First-principles data

Task: estimate the HSE06 result for In2Al4As3P3 (space group P3m1, No. 156) (+1.5% biaxial strain in the (0001) plane, other dimensions held).
Answer: mean nearest-neighbour (NN) spacing 2.439 angstrom, minimum first-shell coordination distance d_min of As 2.454 angstrom and longest As bond length in the first coordination shell 2.652 angstrom